| Formula | Symmetry | Theory | Result |
|---|---|---|---|
| CsTlThCl6 | P-31c | r²SCAN+rVV10 shifted to the HSE06 gap | ordinary index n_o at 589 nm (E ⊥ c) 1.80; RI at 589 nm (along c) 1.75 |
| La3Fe2Cr2CmO12 | Pmm2 | r²SCAN+U | hull distance 46 meV atom⁻¹; ρ 7.52 g/cm3; net magnetic moment 0.00 μB per formula unit; formation energy E_f calculated with spin–orbit coupling (SOC) -2.940 eV per atom |
| ZnCu | C2/m | DFT (r2SCAN) | mean Bader charge on copper atoms -0.14 e; mean Bader charge on zinc atoms 0.14 e |
| Ta6NbPt | Amm2 | DFT (r2SCAN) | ΔH_f -0.19 eV per atom |